Tl3Al3P3SbAs2 (space group P31m)
functional: GGA-PBEsol
ΔE_mix vs. P3m1 TlAlPAs and P3m1 TlAlPSb: -3.132 meV atom⁻¹

Cd3Hg2Te5 (space group Cm), Bi incorporated on the Cd sublattice (site 3 of 3), 1 out of 9
functional: PBE+D3(BJ)
remark: doubtful: it includes the strain energy of another functional's geometry
substitution energy: 1.64 eV

beta-Si3N4(0001) surface (space group P63/m), 7.3 Å thick film
functional: TPSS
ionization potential (IP): 5.77 eV

α-NaS (space group P-62m), Br substituting for S (site 2 of 2), 5.56% Br
functional: GGA-PBE
cell length a: 7.598 angstrom
lattice constant c: 5.600 angstrom
average distance from the dopant site to its nearest neighbor: 2.923 angstrom
relative variation of the volume per atom: 2.046 %

Sc4InN5 (space group C2/m)
functional: GGA-PBEsol
formation energy per atom: -1.62 eV/atom

Ge4TeSe3 (space group R3m)
functional: PET-MAD-S 1.6 (machine-learned potential)
average volume per atom: 25.3 Å³/atom

Ge2STe(11-20) surface (space group R3m), 10.0 Å thick film
functional: PET-OMat-S (machine-learned potential)
surface energy σ: 0.25 J/m²

WMoSeTe3 (space group C2/m), free-standing 2D crystal, 2L
functional: PW91
electron affinity (EA): 3.59 eV

WN (space group P63/mmc), neutral N interstitial, 32-atom cell
functional: GGA-PBE
average DOS within approximately ±0.4 eV of the Fermi level: 0.335 states/eV per atom

ZnS (space group Cm), I incorporated on the S sublattice (site 4 of 5), 1 out of 15
functional: GGA-PBE
cell length a: 6.765 angstrom
lattice parameter b: 3.905 angstrom
lattice constant c: 16.20 angstrom
doped-site bond distance d_avg, averaged over the 4 nearest neighbours: 2.818 angstrom
relative variation of the volume per atom: 5.103 %

MgCdCl4, neutral Cd vacancy in a sheet, 24-atom host supercell, chemical potentials taken from the elemental phases
functional: vdW-DF2
remark: doubtful: it includes the strain energy of another functional's geometry
formation enthalpy: 5.27 eV

TaMoO4 (space group Pm), sheet, 1 layer
functional: rev-vdW-DF2
formation energy per atom: -2.24 eV/atom

Sn3Si5 (space group P-43m)
functional: MS2
average electron effective mass: 0.18 m_0

stannite-type Cu2CoSnS4
functional: LDA+U
maximum local spin moment: 2.217 Bohr magnetons

FeSi-type RuSi (space group P213), (001) surface, 7.0 Å film
functional: DFT-LDA
surface energy σ: 2.55 J/m²

ScAlN2 (space group R3m), (11-20) surface, 4.8 Å film
functional: vdW-DF-cx
remark: doubtful: it includes the strain energy of another functional's geometry
surface energy σ: 1.99 J/m²